Simulation summary

1. a Si dangling bond (backed by three Si) with B in place of the Si near the interface of HfO2 on Si(001), 0.7 Å into the Si from interface 2, the lower (001) face of Si against HfO2: HSE06 hybrid DFT (remark: one site in one model; not checked against measurements) passivation reaction energy (negative if exothermic) exchanging atoms with α-rhombohedral B and Si (Fermi level at mid-gap of Si) 1.10 eV